DFT results

Q: What does DFT-PBEsol give for RuCo (P3m1) (-1% biaxial strain in the (0001) plane)?
A: The electronic DOS in a window of about ±0.2 eV centered on the Fermi energy is 1.084 states/eV per atom, the electron spin polarization in an energy window around E$_{F}$ is 0.22 %, the largest on-site spin moment is 1.422 μB, the strain energy is 4.605 meV atom⁻¹ and the mean in-plane stress σ$_{∥}$ (positive = tensile) is -6.293 GPa.

Task: estimate the optB88-vdW result for Fe$_{5}$Ni (Cmmm) (+1.5% biaxial strain parallel to (001)).
Answer: net magnetic moment μ 2.27 μB/atom